Computed values

Formula, Space group, Method, Result
Pd5MgLa2, I4mm, r2SCAN meta-GGA, ΔH_f -0.72 eV per atom
TaPb2K3S6, C2/m, r2SCAN+rVV10, cell volume per atom 25.6 Å^3/atom